First-principles data

* CH3C(CH3)C(CH3)CH3* decomposition to CH3C(CH2)C(CH3)CH3* + H* on RuAl(100): non-spin-polarized r²SCAN+rVV10//rev-vdW-DF2 (remark: the same calculation in rev-vdW-DF2 missed its lab check; these minima needn't be the lowest) forward barrier from the local minimum just before the transition state 1.055 eV, reverse barrier from the local minimum just after the transition state 1.502 eV
* reaction Si2* → 2 Si* on IrAl(110): non-spin-polarized r²SCAN+rVV10//rev-vdW-DF2 in VASP (remark: the same calculation in rev-vdW-DF2 missed its lab check; these minima needn't be the lowest) forward barrier from the local minimum just before the transition state 0.145 eV, reverse barrier from the local minimum just after the transition state 0.857 eV
* reaction CH3CH2CH* → CH3CH2C* + H* on CsCl-type RuSi(110): non-spin-polarized r²SCAN+rVV10//rev-vdW-DF2 in VASP (remark: the same calculation in rev-vdW-DF2 missed its lab check; these minima needn't be the lowest) forward barrier from the local minimum just before the transition state 0.204 eV, reverse barrier from the local minimum just after the transition state 0.282 eV
* elementary step CCHCHCCHO* + * → CCHCHC* + HCO* on Ir(111): non-spin-polarized r²SCAN+rVV10//rev-vdW-DF2 in VASP (remark: the same calculation in rev-vdW-DF2 missed its lab check; these minima needn't be the lowest) forward barrier from the local minimum just before the transition state 0.596 eV, reverse barrier from the local minimum just after the transition state 0.853 eV